DFT results

With PBE, we obtain for α-Ta5Si3 [I4/mcm] (initial structure: I4/mcm) (remark: doubtful: it includes the strain energy of another functional's geometry) a relative energy E_rel (reference: Fmmm structure) of 2.51 meV per atom.